Calculated properties

LaNi<sub>2</sub>AsN in #63 by DFT-r2SCAN -> modulus of rigidity (G) 78 GPa, modulus of elasticity in tension 200 GPa
MgZn<sub>2</sub>S<sub>3</sub> in #44 by r2SCAN+rVV10 -> modulus of rigidity (G) 29 GPa, modulus of elasticity in tension 76 GPa
Chevrel phase LiMo6Se8 in R-3 by DFT-r2SCAN -> modulus of rigidity (G) 11 GPa, modulus of elasticity in tension 30 GPa
Sc<sub>3</sub>GeSe<sub>2</sub> in #71 by DFT-r2SCAN -> modulus of rigidity (G) 57 GPa, modulus of elasticity in tension 140 GPa
HfMoP in #189 by DFT-r2SCAN -> modulus of rigidity (G) 129 GPa, modulus of elasticity in tension 322 GPa
Rh2ZrSi in Cmcm by DFT-r2SCAN -> modulus of rigidity (G) 75 GPa, modulus of elasticity in tension 201 GPa
ilmenite-type NiTiO<sub>3</sub> by DFT-r2SCAN -> modulus of rigidity (G) 92 GPa, modulus of elasticity in tension 239 GPa
BaTl2Pb4 in C2/m by DFT-r2SCAN -> modulus of rigidity (G) 5 GPa, modulus of elasticity in tension 14 GPa
BaSn5 in P6/mmm by DFT-r2SCAN -> modulus of rigidity (G) 15 GPa, modulus of elasticity in tension 39 GPa
antifluorite K<sub>2</sub>S by r2SCAN+rVV10 -> modulus of rigidity (G) 10 GPa, modulus of elasticity in tension 25 GPa
LiCrVO<sub>4</sub> in #74 by r2SCAN+U -> modulus of rigidity (G) 68 GPa, modulus of elasticity in tension 174 GPa
ScSn2 in I41/amd by DFT-r2SCAN -> modulus of rigidity (G) 40 GPa, modulus of elasticity in tension 100 GPa
Sc5P2S4 in C2/m by DFT-r2SCAN -> modulus of rigidity (G) 59 GPa, modulus of elasticity in tension 144 GPa
K<sub>2</sub>NaAlAs<sub>2</sub> in #72 by r2SCAN+rVV10 -> modulus of rigidity (G) 17 GPa, modulus of elasticity in tension 42 GPa
Zr2NbC3 in Pnma by DFT-r2SCAN -> modulus of rigidity (G) 192 GPa, modulus of elasticity in tension 461 GPa
ZnMnO<sub>3</sub> in #148 by DFT-r2SCAN -> modulus of rigidity (G) 63 GPa, modulus of elasticity in tension 172 GPa